Simulation summary

At the r²SCAN-L level, Ni2AgCu2In (P-6m2) shows a reflectance at 589 nm of 57.45 %, a refractive index at 589 nm of 2.325, an extinction coefficient at 589 nm of 3.286, a refractive index at 193 nm of 1.172 and an extinction coefficient at 193 nm of 1.861.